1. amorphous Si3N4 with 4.3×10¹⁴ cm⁻² NH2 and 4.3×10¹⁴ cm⁻² NH, reaction AlH3(NMe3) → AlH3* + NMe3 (AlH3(NMe3) = trihydrido(trimethylamine)aluminium), slab cell with a surface area of 1.16 nm²: optB88-vdW//r2SCAN+rVV10 (remark: r2SCAN+rVV10 missed its lab check on barriers; its edge-sharing tetrahedra may be unusually reactive; one patch of a glass that a learned potential made; the saddle may be that of another motion; the slab has a lower form) activation energy E_a referenced to the adsorbed state 0.38 eV, E_TS − E(separated reactants) -0.77 eV
2. SiO2(101) surface (α-cristobalite) bearing 4.9 OH/nm² as single silanols, reaction O-H* + B2H6 → O-B2H5* + H2 (first ligand exchange), lateral cell area of 1.63 nm²: r2SCAN+rVV10 (remark: this method missed its lab check on barriers; a lower path may exist; other bonds change too) E_a (relative to the adsorbed state) 0.92 eV, saddle-point energy relative to the separated reactants 0.63 eV, reverse barrier from the adsorbed products 0.63 eV, ΔE‡_overall, largest rise from any state to a subsequent one, desorption step included 0.92 eV
3. otherwise clean Si(001)-2×1, reaction CH2* → CH* + H* (decomposition of an adsorbed fragment; the group's H moves to a surface Si atom that is bonded to its site) bridging neighbouring atoms of two dimers in one row (Si and Si), 2.36 nm² cell: r2SCAN+rVV10 (remark: this method missed its lab check on barriers; a state with two lone dangling bonds may have a lower, spin-polarized form) activation energy barrier (E_a) 2.07 eV, activation energy of the reverse reaction 1.22 eV
4. otherwise clean silicon (001) surface with (2×1) terraces separated by rebonded SB steps, reaction Br* + H* → HBr(g) (recombinative desorption) at two neighbouring rebonded atoms at a step's foot (Si-Br and Ge-H), lateral cell area of 4.73 nm²: RPBE//r2SCAN+rVV10 (remark: r2SCAN+rVV10 missed its lab check on barriers; a structure isn't fully relaxed; no saddle was found; the steps were kept buckled, though a level form with spins is lower in some methods) activation energy barrier (E_a) 1.98 eV
5. 2×1 H/Si(001) surface with one Sb atom dimerized with the first atom, reaction H* + H* → H2(g) (recombinative desorption) at neighbouring atoms of two dimers in one row (Si-H and Si-H), no H on Sb, 2.36 nm² surface cell: ωB97M-V//r2SCAN+rVV10 (remark: r2SCAN+rVV10 missed its lab check on barriers) activation energy barrier (E_a) 2.86 eV, reverse barrier from the adsorbed products 0.18 eV, ΔE‡_overall, largest rise from any state to a subsequent one, desorption step included 2.86 eV
6. hydroxylated monoclinic HfO2(-111) slab with surface densities of 2.3 terminal OH, 2.3 bridging OH and 2.3 H2O per nm², etch step *Hf + *OH + HF(g) + NH3(g) → *Hf-F + H2O(g) + NH3(g) (HF turning OH into H2O, with NH3 as the proton's relay), A = 1.31 nm² per surface cell: RPBE//r2SCAN+rVV10 (remark: not checked against measurements; a higher saddle may lie on the way; the saddle covers only a later part of the step) forward activation energy, relative to the initial state (IS) 0.03 eV, transition-state energy vs. reactants at infinite separation -1.04 eV
7. otherwise H-covered Ge(001)-2×1, strained by −3.0% in its plane, reaction Cl* + H* → HCl(g) (recombinative desorption) at neighbouring atoms of two dimers in one row (Ge-Cl and Ge-H), 2.41 nm² cell: rev-vdW-DF2//r2SCAN+rVV10 (remark: r2SCAN+rVV10 missed its lab check on barriers; a lower path may exist; the saddle may be that of another motion) activation energy barrier (E_a) 1.62 eV, reverse barrier from the adsorbed products 0.02 eV, ΔE‡_overall, largest rise from any state to a subsequent one, desorption step included 1.90 eV
8. fluorine-terminated (110) face of rutile TiO2 with 5.2 bridging and 5.2 singly coordinated F per nm², etch step *TiF2 + HF(g) → *TiF2-F + H (on 1 O) (HF splitting its H-F bond), site with four Ti–O bonds (1.86, 1.90, 1.90, 2.02 Å) and two Ti–F bonds (1.97, 1.97 Å) on one Ti in the starting structure, 1.15 nm² per cell: RPBE//r2SCAN+rVV10 (remark: not checked against measurements; sensitive to the slab's thickness; the surface is metastable, as it has a lower form) activation energy E_a, referenced to the adsorbed state 1.57 eV, transition-state energy vs. reactants at infinite separation 1.62 eV, activation energy of the reverse reaction 0.55 eV, max_(i<j) (E_j − E_i) along the reaction path 1.62 eV
9. clean W(110), reaction W(CO)6 → W(CO)5* + CO* (dissociative adsorption), lateral cell area of 1.13 nm²: r2SCAN+rVV10 (remark: this method missed its lab check on barriers; a barrierless path may exist; a higher saddle may lie on the way; a lower path may exist; the saddle covers only a later part of the step) activation energy relative to the initial point of the path 0.24 eV, saddle-point energy relative to the separated reactants -5.30 eV, activation energy of the reverse reaction 0.66 eV
10. clean Ru(0001), reaction triazole → C2H3N3* (with its ring open; triazole = 1,2,4-triazole), slab cell with a surface area of 1.01 nm²: rev-vdW-DF2//r2SCAN+rVV10 (remark: r2SCAN+rVV10 missed its lab check on barriers) activation energy E_a referenced to the adsorbed state 0.47 eV, E_TS − E(separated reactants) -0.82 eV